Formula	System	Method	Remark	A_iso(⁶⁷Zn) [MHz]	⁶⁷Zn hyperfine tensor eigenvalue closest to zero [MHz]	Intermediate-magnitude principal value of the ⁶⁷Zn hyperfine tensor [MHz]	Largest-magnitude principal component of the zinc-67 hyperfine interaction [MHz]
amorphous InGaZnO4 with a low mass density of 4.75 g cm⁻³	Zn atom (neighbours O at 1.85, 1.95 and 2.01 Å; nearest metal In at 2.99 Å; 2.25 Å from the defect) at an O vacancy holding one H (charge 0; as H on metal; the missing O was bonded to 1 In, 1 Ga and 1 Zn; nearest metals In at 1.7 Å, Zn at 2.2 Å, Zn at 3.2 Å, In at 3.4 Å and Ga at 3.4 Å)	LAK on r²SCAN geometries	not checked against measurements; a learned potential made the glass; the isotropic part lacks core polarization; this form is never the stable one in HSE06	5.3	3.2	4.5	8.1
amorphous In-Ga-Zn oxide (In:Ga:Zn = 1:3:6)	Zn atom (neighbours O at 1.94, 1.96 and 2.05 Å; nearest metal Zn at 2.81 Å; 1.9 Å from the defect) with the most spin in its sphere at an O vacancy holding one H (charge 0; as H on metal; the missing O was bonded to 1 In, 1 Ga and 2 Zn; nearest metals Zn at 1.7 Å, Zn at 1.9 Å, Ga at 2.2 Å, In at 2.3 Å and Zn at 2.8 Å)	HSE06 on r²SCAN geometries	not checked against measurements; a learned potential made the glass; it may ionize in a larger cell; the isotropic part lacks core polarization; this form is never the stable one in HSE06	369	359	361	388